{"compound": "Ba2ScNbO6", "space_group": "#123", "system": "+3% uniaxial strain along [110]", "method": "revTPSS", "remark": "doubtful", "mean electron mass [electron masses]": 0.43}
{"compound": "LiCo6P4", "space_group": "#187", "method": "PBE", "density of states within about 0.4 eV of the Fermi level [states/eV per atom]": 0.587}